Simulation summary

Compound, Symmetry, Functional, Remark, Magnetization M [Bohr magnetons per atom]
Ti2MoCr, R-3m, r2SCAN, -, 0.00
LiCa6NiMn2O12, R32, r2SCAN, -, 0.00
Zn3WO6, Pbca, r2SCAN, -, 0.00
Sc4Si3, Cmcm, r2SCAN, the magnetic order is undecided, 0.06
VWSn2, Cmmm, r2SCAN, -, 0.00
Zn3InN3, R3m, r2SCAN, -, 0.00
Hf2Ti3N4, P-3m1, r2SCAN, -, 0.00
CuTi2SbO6, Amm2, r²SCAN+rVV10, -, 0.06
Mg3Mn2Ge2Te7, P3m1, r2SCAN, -, 0.00
lithiomarsturite (LiCa2Mn2Si5O14(OH)), -, r²SCAN+U, -, 0.00
La2CoTiS5, P21/m, r²SCAN+rVV10, -, 0.00
BaSr5TiRu3SbO18, R3, r2SCAN, -, 0.00